ωB97M-V/SMD//B3LYP-D4 predicts that the aqueous cleavage of the Ge-O bond of Ge(OH)3-OGe(OH)3 (a cluster model of GeO2) by F⁻ (3 further explicit waters, etchant at 1 mol/L, associative path) (remark: this method missed its lab check; the change with temperature is unreliable) has an effective activation Gibbs energy at 80 °C (maximum rise above the lowest preceding minimum, reactants included) of 64.5 kJ mol⁻¹ and a decadic logarithm of the Eyring–Polanyi rate per bond in s⁻¹ at 80 °C with etchant at 1 mol dm⁻³ of 3.3.
ωB97M-V/SMD//B3LYP-D4 gives the aqueous cleavage of the Si-O bond of SiF2-O in the ring SiF2O(SiH2O)2 (a cluster model of strained SiO2) by water (3 further explicit waters, in pure water, associative path) (remark: this method missed its lab check; the change with temperature is unreliable) an effective activation Gibbs energy at 80 °C (maximum rise above the lowest preceding minimum, reactants included) of 45.3 kJ mol⁻¹, a log10 of the Eyring rate constant per bond (s⁻¹) in pure water at 80 °C of 6.2, an effective activation Gibbs energy at 160 °C (maximum rise above the lowest preceding minimum, reactants included) of 58.3 kJ mol⁻¹ and a log10 of the Eyring rate constant per bond (s⁻¹) in pure water at 160 °C of 5.9.
ωB97M-V/SMD//B3LYP-D4 gives HF-mediated Ge–Si bond scission in the SiGe model cluster Ge(SiH3)2(OH)-SiH3 in water (3 further explicit waters, etchant at 1 mol/L, direct path with no adduct) (remark: this method missed its lab check; the change with temperature is unreliable; ωB97M-V's barriers for Ge and SiGe are far above those from measured etch rates) an effective activation Gibbs energy at 80 °C (maximum rise above the lowest preceding minimum, reactants included) of 167.7 kJ mol⁻¹ and a decadic logarithm of the Eyring–Polanyi rate per bond in s⁻¹ at 80 °C with etchant at 1 mol dm⁻³ of -11.9.
ωB97M-V/SMD//B3LYP-D4 predicts that Si-O bond breaking by aqueous HF/H3PO4 etchant in the Si(CH3)(OH)2-OSiH3 cluster model of low-k carbon-doped oxide (3 further explicit waters, etchant at 1 mol/L, its parts already together, associative path) (remark: this method missed its lab check; the change with temperature is unreliable) has an effective activation Gibbs energy at 80 °C (maximum rise above the lowest preceding minimum, reactants included) of 83.2 kJ mol⁻¹, a log10 of the Eyring rate constant per bond (s⁻¹) at 80 °C and 1 M preassociated etchant of 0.6, an effective activation Gibbs energy at 160 °C (maximum rise above the lowest preceding minimum, reactants included) of 101.4 kJ mol⁻¹ and a log10 of the Eyring rate constant per bond (s⁻¹) at 160 °C and 1 M preassociated etchant of 0.7.
ωB97M-V/SMD//B3LYP-D4 predicts that the aqueous cleavage of the Si-O bond of SiF3-OSiH3 (a cluster model of SiO2) by two HF (3 further explicit waters, etchant at 1 mol/L, its parts already together, associative path) (remark: this method missed its lab check; the change with temperature is unreliable) has an effective activation Gibbs energy at 80 °C (maximum rise above the lowest preceding minimum, reactants included) of 38.2 kJ mol⁻¹ and a log10 of the Eyring rate constant per bond (s⁻¹) at 80 °C and 1 M preassociated etchant of 7.2.
ωB97M-V/SMD//B3LYP-D4 gives the aqueous cleavage of the Si-H bond of Si(SiH3)(CH3)(OH)-H (a cluster model of silicon with carbon) by OH⁻ (3 further explicit waters, etchant at 1 mol/L, associative path) (remark: this method missed its lab check; the change with temperature is unreliable) an effective activation Gibbs energy at 80 °C (maximum rise above the lowest preceding minimum, reactants included) of 57.7 kJ mol⁻¹ and a decadic logarithm of the Eyring–Polanyi rate per bond in s⁻¹ at 80 °C with etchant at 1 mol dm⁻³ of 4.3.
ωB97M-V/SMD//B3LYP-D4 gives the combined attack of HF(aq) and H3O⁺(aq) that cleaves the Si–N bond in silicon nitride modeled as the cluster Si(NH2)F2-N(SiH3)2 (3 further explicit waters, etchant at 1 mol/L, its parts already together, associative path) (remark: this method missed its lab check; the change with temperature is unreliable; probably overstates the barrier, as another protonated group would leave first; ωB97M-V's Si-N barriers are far below those from measured etch rates) an effective activation Gibbs energy at 80 °C (maximum rise above the lowest preceding minimum, reactants included) of 34.5 kJ mol⁻¹ and a log10 of the Eyring rate constant per bond (s⁻¹) at 80 °C and 1 M preassociated etchant of 7.8.
ωB97M-V/SMD//B3LYP-D4 gives Si-Si bond cleavage in Si(SiH3)F2-SiH3 (a cluster model of silicon) by HF2⁻ in aqueous solution (3 further explicit waters, etchant at 1 mol/L, associative path) (remark: this method missed its lab check; the change with temperature is unreliable) an effective activation Gibbs energy at 80 °C (maximum rise above the lowest preceding minimum, reactants included) of 64.9 kJ mol⁻¹ and a decadic logarithm of the Eyring–Polanyi rate per bond in s⁻¹ at 80 °C with etchant at 1 mol dm⁻³ of 3.3.
ωB97M-V/SMD//B3LYP-D4 predicts that the aqueous cleavage of the Si-N bond of SiH(NH2)2-NHSiH3 (a cluster model of hydrogen-rich nitride or polysilazane) by H3PO4 (3 further explicit waters, etchant at 1 mol/L, associative path) (remark: this method missed its lab check; the change with temperature is unreliable; probably overstates the barrier, as another protonated group would leave first; ωB97M-V's Si-N barriers are far below those from measured etch rates) has an effective activation Gibbs energy at 80 °C (maximum rise above the lowest preceding minimum, reactants included) of 24.7 kJ mol⁻¹, a decadic logarithm of the Eyring–Polanyi rate per bond in s⁻¹ at 80 °C with etchant at 1 mol dm⁻³ of 9.2, an effective activation Gibbs energy at 160 °C (maximum rise above the lowest preceding minimum, reactants included) of 34.4 kJ mol⁻¹ and a decadic logarithm of the Eyring–Polanyi rate per bond in s⁻¹ at 160 °C with etchant at 1 mol dm⁻³ of 8.8.
ωB97M-V/SMD//B3LYP-D4 predicts that the aqueous cleavage of the Si-O bond of Si(OH)3-OB(OH)3⁻ (a cluster model of borosilicate glass) by F⁻ (3 further explicit waters, etchant at 1 mol/L, associative path) (remark: this method missed its lab check; the change with temperature is unreliable; continuum solvation is poor at so high a charge) has an effective activation Gibbs energy at 80 °C (maximum rise above the lowest preceding minimum, reactants included) of 94.3 kJ mol⁻¹ and a decadic logarithm of the Eyring–Polanyi rate per bond in s⁻¹ at 80 °C with etchant at 1 mol dm⁻³ of -1.1.
ωB97M-V/SMD//B3LYP-D4 predicts that the aqueous cleavage of the Si-Si bond of SiH(SiH3)F-SiH3 (a cluster model of silicon) by OH⁻ (3 further explicit waters, etchant at 1 mol/L, associative path) (remark: this method missed its lab check; the change with temperature is unreliable; rough, as its top isn't a saddle) has an effective activation Gibbs energy at 80 °C (maximum rise above the lowest preceding minimum, reactants included) of 44.2 kJ mol⁻¹ and a decadic logarithm of the Eyring–Polanyi rate per bond in s⁻¹ at 80 °C with etchant at 1 mol dm⁻³ of 6.3.
ωB97M-V/SMD//B3LYP-D4 gives F⁻-induced Ge–Si bond scission in the SiGe model cluster Ge(SiH3)2F-SiH3 in water (3 further explicit waters, etchant at 1 mol/L, direct path with no adduct) (remark: this method missed its lab check; the change with temperature is unreliable; ωB97M-V's barriers for Ge and SiGe are far above those from measured etch rates) an effective activation Gibbs energy at 80 °C (maximum rise above the lowest preceding minimum, reactants included) of 157.0 kJ mol⁻¹ and a decadic logarithm of the Eyring–Polanyi rate per bond in s⁻¹ at 80 °C with etchant at 1 mol dm⁻³ of -10.4.
ωB97M-V/SMD//B3LYP-D4 gives the aqueous cleavage of the Si-O bond of Si(OH)-O at a corner of the cube Si8O12, whose other corners bear H (a cluster model of SiO2) by HF2⁻ (3 further explicit waters, etchant at 1 mol/L, associative path) (remark: this method missed its lab check; the change with temperature is unreliable) an effective activation Gibbs energy at 80 °C (maximum rise above the lowest preceding minimum, reactants included) of 62.6 kJ mol⁻¹ and a decadic logarithm of the Eyring–Polanyi rate per bond in s⁻¹ at 80 °C with etchant at 1 mol dm⁻³ of 3.6.
ωB97M-V/SMD//B3LYP-D4 predicts that the aqueous cleavage of the Ga-Sb bond of GaCl2(H2O)-SbH2 (a cluster model of GaSb) by HBr (3 further explicit waters, etchant at 1 mol/L, its parts already together, a path on which the metal first binds the new group) (remark: this method missed its lab check; the change with temperature is unreliable; the metal has fewer neighbors than in many solids, so may react far more easily than its film; the metal may hold too few waters; ωB97M-V's barriers on metals are below measured ones) has an effective activation Gibbs energy at 80 °C (maximum rise above the lowest preceding minimum, reactants included) of 76.3 kJ mol⁻¹ and a log10 of the Eyring rate constant per bond (s⁻¹) at 80 °C and 1 M preassociated etchant of 1.6.
ωB97M-V/SMD//B3LYP-D4 predicts that aqueous-phase Ge–Cl scission of Ge(OH)3-Cl by the OH⁻ ion (3 further explicit waters, etchant at 1 mol/L, associative path) (remark: this method missed its lab check; the change with temperature is unreliable) has an effective activation Gibbs energy at 80 °C (maximum rise above the lowest preceding minimum, reactants included) of 36.6 kJ mol⁻¹ and a decadic logarithm of the Eyring–Polanyi rate per bond in s⁻¹ at 80 °C with etchant at 1 mol dm⁻³ of 7.5.
ωB97M-V/SMD//B3LYP-D4 gives the aqueous cleavage of the Si-H bond of Si(OH)2F-H by HF (3 further explicit waters, etchant at 1 mol/L, associative path) (remark: this method missed its lab check; the change with temperature is unreliable) an effective activation Gibbs energy at 80 °C (maximum rise above the lowest preceding minimum, reactants included) of 81.0 kJ mol⁻¹ and a decadic logarithm of the Eyring–Polanyi rate per bond in s⁻¹ at 80 °C with etchant at 1 mol dm⁻³ of 0.9.